Simulation summary

When substitutional C on the N site in gallium mononitride (GaN) [Cmc21] ((11-20)-oriented, in-plane biaxial strain of +1.5%, 1 of 16 sites doped) is calculated with DFT (PBE), the substitution energy is 3.29 eV.
When the (100) surface of tetragonal BaNi2As2 [I4/mmm] (8.3 Å thick film) is calculated with DFT (PBE), the avg. NN distance rNN is 2.529 Å, the film thickness (nucleus to nucleus) is 6.559 Å and the smallest interatomic separation is 2.294 Å.